Computed values

| Formula | Space group | System | experimental value | Method | Remark | Electron affinity [eV] |
|---|---|---|---|---|---|---|
| zinc silicate-IV(001) | - | 2 O termination above Zn, from the bulk band edges | - | r²SCAN | - | 4.25 |
| potassium perrhenate(110) | I4<sub>1</sub>/a | O termination above O, from the bulk band edges | - | r²SCAN | - | 3.48 |
| Mg3 O4 Zn1(01-12) | R-3m | half a layer of O termination above half a layer of Mg, half a layer of O and MgZn, from the bulk band edges | - | r²SCAN | - | 3.12 |
| In3GaP4 | P-43m | (110) surface, ending in InGaP2 over P, from the bulk band edges | - | HSE | - | 4.13 |
| triclinic CaGe<sub>2</sub>O<sub>5</sub>(100) | - | O termination above Ca, from the bulk band edges | - | r²SCAN | - | 4.23 |
| C2 Ca1 Ni1 O6(10-14) | R-3 | O termination above O and C, from the bulk band edges | - | r2SCAN+U | - | 2.66 |
| Ga2 Se2 Te1(110) | I4<sub>1</sub>md | half a layer of Se termination above Ga, from the bulk band edges | - | r2SCAN+rVV10 | - | 3.62 |
| CaSb2O4 | C2/m | (401) surface, ending in Sb (out of CaSb) over O (out of SbO2), O, SbO (out of SbO2), Ca (out of CaSb) and O, from the bulk band edges | - | HSE | - | 1.74 |
| As1 K1 Zn1(0001) | P6<sub>3</sub>/mmc | half a layer of K termination above ZnAs, from the bulk band edges | - | r2SCAN+rVV10 | The ionisation energy lies outside the usual range, so it may be wrong | 0.17 |
| Ag1 F6 Sc1 Zn1(0001) | P-31c | half a layer of Ag termination above 3 F, from the bulk band edges | - | r²SCAN | - | 3.31 |
| Br1 Dy1 S1(013) | Pmmn | Br termination above half a layer of S, Dy and Br, from the bulk band edges | - | r2SCAN+rVV10 | 4f levels left out | 3.95 |
| perovskite KNiF3 | Pm-3m | (100) surface, ending in NiF2 over KF, from the bulk band edges | - | r2SCAN+U | - | 2.24 |
| Sr2YGaTe5 | Cmc21 | (010) surface, ending in half a plane of Te over Te, from the bulk band edges | - | HSE | - | 4.74 |
| silver zinc tin sulfide(101) | I-42m | half a layer of Zn termination above S, from the bulk band edges | - | r²SCAN | - | 5.04 |
| cubic perovskite BTO(100) | - | BaO termination above TiO<sub>2</sub>, from the bulk band edges | BaTiO3 (phase not stated): electron affinity = 3.82 eV (conduction band minimum relative to vacuum) | HSE | - | 0.37 |
| O12 Re1 Tm6(14-50) | R-3 | Tm<sub>2</sub>O<sub>2</sub> (out of Tm<sub>6</sub>ReO<sub>8</sub>) termination above 2 O, Tm<sub>4</sub>ReO<sub>6</sub> (out of Tm<sub>6</sub>ReO<sub>8</sub>) and 2 O, from the bulk band edges | - | HSE | 4f levels left out | 1.55 |